With r²SCAN, we obtain for an In atom (neighbours O at 2.06, 2.12, 2.14 and 2.37 Å; nearest metal Zn at 2.80 Å; 1.93 Å from the defect) with the most spin in its sphere at an O vacancy with one H 3.1 Å away (charge 0; as H on metal; the missing O was bonded to 2 Ga and 1 Zn; the metals nearest to the vacant site are In at 1.9 Å, Zn at 2.2 Å, Ga at 2.7 Å, In at 3.0 Å and Ga at 3.1 Å) in amorphous In-Ga-Zn oxide (In:Ga:Zn = 1:1:2) (remark: a learned potential made the glass; it may ionize in a larger cell; this form is never the stable one in HSE06) a net s spin on the atom (in its PAW sphere) of 0.126 electrons, a net p spin on the atom (in its PAW sphere) of 0.073 electrons and a net d spin on the atom (in its PAW sphere) of 0.007 electrons.
Calculations on an O atom (of a hydroxyl; neighbours Ga at 1.88 Å (which has 4 O), Ga at 1.95 Å (5 O); H at 1.011 Å; 1.01 Å from the defect) at interstitial H (charge +1; as a hydroxyl; nearest metals Ga at 2.3 Å, Ga at 2.5 Å, Ga at 2.5 Å, Ga at 2.9 Å and Zn at 3.0 Å) in In-Ga-Zn oxide (amorphous, 2:3:1 metal atomic ratio) (broadened by 1 eV, energy scale aligned to the experimental peak of ZnO) with r2SCAN with a full core hole (remark: such values missed their lab check; a learned potential made the glass; includes a lasting rearrangement of the glass) yield an onset of the O K-edge absorption (where the cross-section reaches 0.25 Mb) of 533.83 eV, a centroid of the O K-edge absorption (over 528 to 548 eV) of 540.06 eV, a peak energy of the O K-edge absorption (1st of 4 peaks) of 534.9 eV, a peak energy of the O K-edge absorption (2nd of 4 peaks) of 538.7 eV, a peak energy of the O K-edge absorption (3rd of 4 peaks) of 540.8 eV and a peak energy of the O K-edge absorption (4th of 4 peaks) of 546.5 eV.
With r²SCAN, we obtain for interstitial Cl in WN [Pm-3m] (Cl takes a site of N and pushes that atom out, under 1 bar each of HCl and H2, if no compound forms) (remark: not checked against measurements; the lowest interstitial has a host atom off its site, which may take a high barrier to reach; in the undisturbed crystal it would dissolve less, bind to vacancies much more strongly and perhaps move faster) a log10 of the solubility in Cl atoms per host atom (100 °C) of -58.4, a log10 of the solubility in Cl atoms per host atom (400 °C) of -34.5 and a log10 of the solubility in Cl atoms per host atom (800 °C) of -23.2.
With r²SCAN, we obtain for an O atom (bonded to 1 In, 1 Ga and 1 Zn; 3.03 Å from the defect) at an O vacancy with one H 2.3 Å away (charge -1; as H on metal; the missing O was bonded to 3 In and 1 Ga; the metals nearest to the vacant site are Ga at 1.8 Å, In at 2.1 Å, In at 2.3 Å, In at 2.7 Å and Zn at 3.0 Å) in In-Ga-Zn oxide (amorphous, 3:1:2 metal atomic ratio) (remark: such values missed their lab check; a learned potential made the glass; the structure isn't a minimum in HSE06; it may ionize in a larger cell; metals trap two of the electrons, and in HSE06 such forms are almost never as stable as charge +1) a quadrupole coupling C_Q of ¹⁷O of 5.09 MHz and a field-gradient asymmetry η of 0.40.
Calculations on near-interface Pt_Si–H complex in SiO2/Si(001) model 3 (distance from interface 1 into the Si: 3.4 Å) with HSE06 (remark: one site in one model; shallow levels aren't counted; the passivant doesn't stay bonded at the defect) yield a stable charge with the Fermi level at the VBM of Si of 1 e and a stable charge with the Fermi level at the CBM of Si of -1 e.
With rev-vdW-DF2, we obtain for the reaction Pt(CH2CHCH2)2* → Pt(CH2CHCH2)* + CH2CHCH2* on Si-terminated PtSi(011) (axes b < a < c) precovered with 17.7 Pt per nm² (surface cell area 1.58 nm²) (remark: this method missed its lab check on clean surfaces' barriers; the surface itself rearranges; it binds differently on the clean surface) an energy of the transition state less that on the clean surface, both relative to the gas of 0.27 eV.
With LDA, we obtain for (Lu, F) co-doped anatase TiO2 (1 Lu_Ti + 1 F_O in 16 f.u.) (lowest-energy ordering located, σ = 0, SG Pmm2, ideal anatase setting with a ≤ b, monodomain, 0 K, fixed strain) (remark: the same calculation in r2SCAN+rVV10 missed its lab check; functionals disagree on whether it's polar; the cell is polar, so this may be a frozen ferroelectric's response) a permittivity between fields of ±1 MV/cm (along b) of 69.4, a polarization induced by 1 MV/cm (along b) of 6.05 μC/cm² and an energy density stored at 1 MV/cm (along b) of 2.76 J/cm³.
Calculations on Be interstitial migration in IrO2 [P42/mnm] with r²SCAN (remark: not checked against measurements) yield a migration barrier (along [001]) of 1.00 eV, a migration barrier (in all three dimensions) of 2.38 eV and a solution energy at the highest saddle (against bulk Be) of -1.05 eV.
With HSE06-D3(BJ)//r2SCAN+rVV10, we obtain for the reaction H2O(g) + C2H5* → OH* + C2H6(g) (exchange with a surface group; the molecule's H atom bonds to the surface group's C atom, and the rest of the molecule stays on the surface) at a surface Al atom on otherwise H-covered AlN(0001) (H on three top atoms in four, a neighbouring Al bears H, 1.00 nm² cell) (remark: not checked against measurements; the surface rearranged as it relaxed) an activation barrier (from the adsorbed state) of 1.12 eV, a transition-state energy (relative to the separated reactants) of -0.96 eV and a reverse barrier (from the adsorbed products) of 1.23 eV.
Calculations on the removal of one surface atom as RuI(g) on RuAl (110) surface, bare before adsorption, with 12.0 × 10¹⁴ I atoms/cm² adsorbed (1.00 nm² surface cell) with rev-vdW-DF2//r2SCAN+rVV10 (remark: not checked against measurements; a rebuilt layer, which a real surface needn't reach; an upper bound; r2SCAN+rVV10's magnetism here may be an artefact) yield a removal energy (at the easiest site found, with any ligands taken from the surface) of 5.35 eV.
With r2SCAN+rVV10//rev-vdW-DF2, we obtain for atomic Al adsorbed on Pt(111) (remark: the same calculation in rev-vdW-DF2 missed its lab check) a formation energy (against Al(s)) of -1.67 eV.
With r²SCAN, we obtain for an ordered alloy formed by replacing 1 out of every 16 Cu atoms with Ir in Cu [Fm-3m] (Cu15Ir (neutral, Im-3m), loaded in tension along [110] with the transverse and shear stresses relaxed) a volume change (at 1% tensile strain) of 0.3 %, a volume change (at 2.5% tensile strain) of 0.7 %, a volume change (at 5% tensile strain) of 1.2 %, a volume change (at 6.2% tensile strain) of 1.4 %, a volume change (at 7.5% tensile strain) of 1.5 % and a volume change (at 8.1% tensile strain) of 1.5 %.
Calculations on the reaction Rh(cod)(Cp)* → Rh(cyclo[CCH2CH2CHCHCH2CH2CH])(Cp)* + H* on Rh(211) precovered with 7.9 NH per nm² (1.78 nm² cell, cod: 1,5-cyclooctadiene) with harmonic transition-state theory on RPBE//rev-vdW-DF2 (remark: may be too fast, as any rise to the separated fragments isn't counted) yield a log10 of the reaction probability per collision from the gas (300 °C, if the layer doesn't block it) of -25.9.
With r²SCAN, we obtain for Ru dopant at the coincident-lattice interphase boundary between Ir(111) and body-centred cubic Ta(110) (one impurity atom per 0.77 nm², near-coincidence match of 6:5 surface cells, in-plane rotation 19.5°, misfit accommodated by straining the tantalum 0.8% and -1.3%) (remark: this method missed its lab check; an idealized interface, with no sites tried inside the Ta; the conductor would break within itself first) a Rice-Wang change in the work of separation per solute atom (negative if embrittling) (solute on the Ir fracture surface) of -0.14 eV and a change in the work of separation per area (solute on the Ir fracture surface) of -0.03 J/m².
Calculations on the recoil ejection of C from the surface of bare 4H-SiC(11-20) (kick along the outward normal to the C atom, which has 4 C-Si bonds to the surface and lies 1.56 Å below the highest atom, 1.07 nm² cell at 0 K, one trajectory after a recoil of 17.77 eV) with r2SCAN molecular dynamics yield a force pulling the C back (at 37.7 fs) of 2.12 eV/Å, a force pulling the C back (at 45.92 fs) of 1.81 eV/Å, a force pulling the C back (at 58.26 fs) of 0.81 eV/Å and a force pulling the C back (at 72.76 fs) of 0.25 eV/Å.
Calculations on a CuInP2S6-type monolayer of CuSbP2S6 (relaxed from a polar start, dipole pointing up) with HSE06 on r2SCAN+rVV10 geometries (remark: not checked against measurements; another form is lower than the polar one) yield a valence band maximum relative to the vacuum above (at 0.53 of the way from Γ to M) of -6.143 eV and a conduction band minimum relative to the vacuum above (at K) of -3.633 eV.
Calculations on Si-O scission by HF2⁻ (aqueous, HSQ cluster model SiH(OSiH3)2-OSiH3) (3 additional explicit H₂O, etchant at 1 mol L⁻¹, alternative pathway (associative) rather than the lowest found) with ωB97M-V/SMD//B3LYP-D4 (remark: this method missed its lab check; rough, as a constrained structure stands in for a saddle) yield a Gibbs energy barrier at 25 °C (largest rise from the reactants or any minimum reached first) of 53.1 kJ/mol.
With HSE06 at r2SCAN's lattice, we obtain for a complex of an O atom occupying a P lattice site and an O atom occupying a P lattice site in zinc-blende GaP (charge -2, C1 symmetry, local vibrational mode: the 3rd highest of 5, shared by the defect's O and O) (remark: the cell may be too small) a harmonic wavenumber (64-site cell, one k-point) of 468 cm-1.
With r2SCAN molecular dynamics, we obtain for a recoiling O atom in HfO2 (monoclinic baddeleyite structure, axes a < b < c, β = 99°, bonded to 3 Hf, 192-atom cell at 0 K, kicked along [0.56 1 0.7], 55° from pointing at a bonded neighbour, on a line that passes 0.8 Å from the O atom 2.7 Å ahead, one trajectory after a recoil of 35.7 eV) a time of the highest potential energy of 99.1 fs, a distance of the struck atom from its site (at the highest potential energy) of 6.15 Å, a closest Hf-Hf approach in the cell of 2.94 Å, a closest Hf-O approach in the cell of 1.52 Å and a closest O-O approach in the cell of 1.22 Å.
With rev-vdW-DF2, we obtain for an ordered monolayer of the carboxylic acid C7HF5O2 (R-COOH → RCOO* + ½ H2, R = pentafluorophenyl) on bare (111)-oriented gold surface (2-molecule cell, 3.92 molecules/nm²) (remark: without the herringbone reconstruction) a mean number of bonds to the surface of 2 per molecule and a mean bond length from the molecule's O to the surface's Au of 2.24 Å.
With a mean-field microkinetic model on r2SCAN+rVV10//rev-vdW-DF2 (worse than guessing on published processes), we obtain for thermal atomic layer deposition of NiAl from NiCl2, followed by AlI3 and then H2, on the Al-terminated NiAl(100) surface (doses: 10 Pa for 2 s then 100 Pa for 10 s then 100 Pa for 10 s, with 5 s purges) (remark: this model missed its lab check; growth may be false or begin too cold, as the functionals may put it too far downhill; growth from the precursor alone may be false; self-limited growth, off the film's composition) a net Al growth per cycle (200 °C) of 0.00 atoms/nm², a net Ni growth per cycle (200 °C) of 0.86 atoms/nm², a net Al growth per cycle (300 °C) of 0.00 atoms/nm², a net Ni growth per cycle (300 °C) of 0.30 atoms/nm², a net Al growth per cycle (400 °C) of 0.00 atoms/nm² and a net Ni growth per cycle (400 °C) of 0.86 atoms/nm².
Calculations on a Cu atom occupying a Ge lattice site in cristobalite-like GeSe2 [I-42d] with DD-RSH-CAM (remark: less sure for a partly filled d or f shell; a charge may not be stable; this method missed its lab check) yield a transition level above valence band (+3/+2) of 0.30 eV and a transition level below conduction band (+3/+2) of 2.56 eV.
With rev-vdW-DF2, we obtain for the reaction Si3H8* → SiH3SiHSiH3* + H* on Si-terminated MnP-type RhSi(011) (axes b < a < c) precovered with 4.4 CH2CHCH2 per nm² (1.58 nm² cell) (remark: the saddle has no imaginary mode on a rigid slab; the barrier may be too low, as DFT didn't follow the whole path) a Si-H distance in the transition state (breaking bond) of 2.51 Å, a net Bader charge on the adsorbate in the transition state of -0.31 e and a zero-point correction to the forward barrier of -0.08 eV.
With r²SCAN, we obtain for a Ga atom (bonded to 5 O; to 4 O without the defect; 2.50 Å from the defect) at an O vacancy (charge +2; the missing O was bonded to 3 Ga; nearest metals Ga at 1.7 Å, Ga at 2.1 Å, Ga at 2.2 Å, Ga at 2.5 Å and Ga at 3.3 Å) in amorphous In-Ga oxide (In:Ga = 1:5) (remark: not checked against measurements; a learned potential made the glass; without the cell's charged background, about 0.2 eV higher per unit of positive charge; with the core hole its sign may differ) an initial-state Ga 1s binding-energy shift (relative to its element's mean in the defect-free film) of -0.65 eV and an initial-state Ga 1s binding-energy shift (relative to the same atom without the defect) of -0.40 eV.